Simulation summary

Within HSE06 hybrid DFT, PdInSb (Fmmm, orthorhombic) (constrained to the AgInSb lattice) is found to have a calculated electronic band gap of 0.00 eV. ZrMo3S5Te3 (P3m1) was studied in rMGGAC, where its calculated electronic band gap equals 0.00 eV. Within DFT (PBEsol), VTa2 (P-3m1, trigonal) is found to have a calculated electronic band gap of 0.00 eV. Within HSE06 hybrid DFT, Ag2Al2SeS3 (C2, monoclinic) is found to have a calculated electronic band gap of 2.90 eV. Within r2SCAN meta-GGA, Fe2Co (C2/m) is found to have a calculated electronic band gap of 0.00 eV. SrGaH5 (P2_1, monoclinic) (constrained to the BaGaH5 lattice) was studied in HSE06 hybrid DFT, where its calculated electronic band gap equals 4.00 eV. LuMoN3 (Ama2, orthorhombic) was studied in HSE06 hybrid DFT, where its calculated electronic band gap equals 1.96 eV. Within r2SCAN meta-GGA, Cs3RbSe2 (P-4m2, tetragonal) is found to have a calculated electronic band gap of 2.08 eV.